Ga1 La1 Se2 (space group Pm) was studied in r²SCAN and r²SCAN+rVV10, where its n for E ∥ (θ = 41° from z, φ = 0° from x) equals 3.260, its n for E ∥ (θ = 49° from z, φ = 180° from x) equals 3.300 and its refractive index for light polarized along the b axis equals 3.676. Within r2SCAN meta-GGA, B4 Ba1 S7 (space group Pmn2$_1$) is found to have a n (E ∥ a) of 2.427, a refractive index for light polarized along the b axis of 2.423 and a refractive index for polarisation parallel to the c-axis of 2.458. Within r²SCAN and r²SCAN+rVV10, SbPS (space group P1) is found to have a n for E ∥ (θ = 63° from z, φ = 64° from x) of 2.901, a n for E ∥ (θ = 55° from z, φ = 175° from x) of 3.101 and a n for E ∥ (θ = 47° from z, φ = −55° from x) of 3.256. Within r2SCAN meta-GGA, Ru2SbAs3 (space group Pm) is found to have a refractive index for light polarized along the b axis of 4.164, a n for E ∥ (θ = 85° from z, φ = 0° from x) of 4.531 and a n for E ∥ (θ = 5° from z, φ = 180° from x) of 4.979. C1 La1 N2 O2 Y1 (space group P3m1) was studied in r2SCAN meta-GGA, where its refractive index n$_⊥$ for polarisation normal to c equals 1.875 and its refractive index for polarisation parallel to the c-axis equals 2.164. Within r2SCAN meta-GGA, CsNO2 (space group P3121) is found to have a refractive index n$_⊥$ for polarisation normal to c of 1.537 and a refractive index for polarisation parallel to the c-axis of 1.606. Within r²SCAN and r²SCAN+rVV10, In2 S2 Se2 Zn1 (space group C2) is found to have a n for E ∥ (θ = 1° from z, φ = 180° from x) of 2.483, a refractive index for light polarized along the b axis of 2.483 and a n (E ∥ a) of 2.529. NaBe2(BO3)F2 (space group C2) was studied in r2SCAN meta-GGA, where its n for E ∥ (θ = 66° from z, φ = 0° from x) equals 1.401, its refractive index for light polarized along the b axis equals 1.487 and its refractive index for polarisation parallel to the c-axis equals 1.488.